Simulation summary

With r²SCAN, we obtain for ScMn6GaPb5 (Pmm2) a theoretical band gap of 0.0 eV. With r2SCAN+rVV10, we obtain for TaF3 (P-62m) (remark: the magnetic order is undecided) a magnetic moment of 0.2 μB per atom. With HSEsol, we obtain for RbTlCl2 (Pmma) a magnetic moment of 0.0 μB per atom. With r²SCAN, we obtain for Mn3CoAs2 (P4/nmm) a magnetic moment of 0.7 μB per atom.